r2SCAN molecular dynamics gives one impact of a neutral 50 eV Kr atom on fluorinated monoclinic HfO2(-111), with 18.3 F per nm² (incident along the normal, aimed at a point 0.1 Å from the highest Hf atom, on a line that passes 0.54 Å from F 1.8 Å above the top and 0.10 Å from Hf at the top, slab at 0 K) (remark: one trajectory, not a mean) a max. Kr depth relative to the highest host atom (positive below, negative above) of -1.44 Å, a projectile–F distance of closest approach of 1.60 Å, a projectile–Hf distance of closest approach of 1.83 Å, a projectile–O distance of closest approach of 2.22 Å, a highest recoil energy among the slab's oxygen atoms of 1.42 eV and a highest recoil energy among the slab's hafnium atoms of 13.59 eV. r2SCAN molecular dynamics predicts that one impact of a neutral 25 eV Kr atom on Si(100)-(2×1) with H-saturated dimers (1 H on each dimer Si) (perpendicular incidence, target point 0.1 Å from the highest Si, line 0.58 Å from H lying 1.4 Å above the top and 0.10 Å from Si lying at the top, substrate at 0 K) (remark: one trajectory, not a mean) has a max. Kr depth relative to the highest host atom (positive below, negative above) of 1.70 Å, a projectile–H distance of closest approach of 1.85 Å, a projectile–Si distance of closest approach of 1.82 Å, a highest recoil energy among the slab's silicon atoms of 9.40 eV and a highest recoil energy among the slab's hydrogen atoms of 1.94 eV.